Formula  Space group  System  Method  Remark  Surface energy [J/m²]
monoclinic ordered Cd₀.₄Hg₀.₂Zn₀.₄S(010) surface  Cm  7.9 Å thick film  PBEsol  -  0.39
cubic caesium hexafluorotitanate (Cs₂TiF₆)  Fm3̄m  (110) slab, 12.7 Å thick film  HSE06  -  0.12
CoCu8  I4/mmm  (001) surface, 5.3 Å film  HSE12s  doubtful: it includes the strain energy of another functional's geometry  1.32
cubic TaMo₃(110) surface  Fm3̄m  13.4 Å thick film  SCAN+rVV10  doubtful: it includes the strain energy of another functional's geometry  3.25